We ran hybrid DFT (HSE06) on sulfur at the nitrogen position adjacent to iron at the gallium position (SN–FeGa) in wurtzite gallium nitride (No. 186) (charge 0, spin 2, about Cs symmetry, nucleus: S with 3 Ga at 2.23 to 2.24 Å and 1 Fe at 2.29 Å, part of the defect, 2.29 Å from the atom with the most spin) and found that its e²Qq/h of ³³S is 6.12 MHz, its asymmetry of the EFG tensor is 0.04, its local spin population from Voronoi analysis is 0.054 electrons, its site-projected net spin of s character (PAW sphere) is 0.009 electrons, its p contribution to the site's PAW-sphere spin magnetisation is 0.021 electrons and its d contribution to the site's PAW-sphere spin magnetisation is 0.004 electrons.